| Formula | Symmetry | Method | Remark | Result |
|---|---|---|---|---|
| intermetallic MgPd$_5$Ga | P4/mmm | r2SCAN | - | ⟨q$_{Bader}$⟩(Mg) 1.61 e; ⟨q$_{Bader}$⟩(Pd) -0.46 e; ⟨q$_{Bader}$⟩(Ga) 0.66 e |
| magnesium iridium zinc silicide (MgIrZnSi) | P6$_3$mc | r2SCAN | metallic, and in good metals electrons carry most of the heat | B/G 1.80; longitudinal elastic wave velocity (v$_l$) 5.41 km/s; transverse elastic wave velocity v$_t$ 3.06 km/s; Debye sound velocity v$_D$ 3.40 km/s; θ$_{Debye}$ 407 K; theoretical minimum κ$_L$ 1.0 W/m-K |
| intermetallic ZnInAl | Pm | r2SCAN | - | Fermi-level density of states 0.30 per eV per atom |
| La3RuPd | P-1 | r2SCAN | - | palladium 4d occupation number per atom 9.3; centroid of the occupied Pd 4d PDOS (E$_F$ = 0) -3.31 eV |